compound  method  remark  n-type Schottky barrier [eV]  p-type Schottky barrier [eV]  experiment
interface between Ho and CdS(10-10)  r²SCAN with HSE06 band edges  this method failed a lab check: a barrier's change between two contacts on one III–V crystal; this method failed a lab check: a barrier's change between two nitrides or other such compounds on Si or Ge; 4f levels left out  -0.250  2.41  -
Nb3Pt(110) contact on KBiS2(10-14)  r²SCAN+rVV10 with HSE06 band edges  this method failed a lab check: a barrier's change between two metals on one substrate  -0.645  2.34  -
Fm-3m Ag(111) on Aea2 Si2CN4(100)  r²SCAN+rVV10 with HSE06 band edges  this method failed a lab check: a barrier's change between two metals on one substrate  3.54  2.23  -
Ag(110) contact on Nb2O5(001), fit 4  r²SCAN+rVV10 with HSE06 band edges  this method failed a lab check: a barrier's change between two metals on one substrate  0.273  3.83  -
Mo(110) contact on SrN2O6(110)  r²SCAN+rVV10 with HSE06 band edges  this method failed a lab check: a barrier's change between two metals on one substrate  0.624  5.16  -
interface between Ag and InGaAs2(110)  r²SCAN with HSE06 band edges  this method failed a lab check: a barrier's change between two contacts on one III–V crystal; this method failed a lab check: a barrier's change between two nitrides or other such compounds on Si or Ge  0.156  0.363  -
Fm-3m Cu(111) on Fd-3m Si(111)  r²SCAN+rVV10 with HSE06 band edges  this method failed a lab check: a barrier's change between two metals on one substrate  0.724  0.392  Cu on Si: Schottky barrier for electrons 0.58 eV (300 K), Schottky barrier for holes 0.46 eV (300 K)
LaNi2(100) contact on hexagonal CdSe(11-20)  r²SCAN+rVV10 with HSE06 band edges  this method failed a lab check: a barrier's change between two metals on one substrate  -0.263  1.72  -
Pa-3 PdSb2(100) on R-3 BaSnF6(11-20)  r²SCAN+rVV10 with HSE06 band edges  this method failed a lab check: a barrier's change between two metals on one substrate  1.34  6.41  -
Cu(111) contact on BiI3(0001)  r²SCAN+rVV10 with HSE06 band edges  this method failed a lab check: a barrier's change between two metals on one substrate  -0.406  2.41  -
Ga on InAlP2(001)  r²SCAN with HSE06 band edges  this method failed a lab check: a barrier's change between two contacts on one III–V crystal; this method failed a lab check: a barrier's change between two nitrides or other such compounds on Si or Ge  1.09  1.14  -
RuAl(110) contact on ferroelectric orthorhombic ZrO2(110)  r²SCAN+rVV10 with HSE06 band edges  this method failed a lab check: a barrier's change between two metals on one substrate  2.14  3.36  -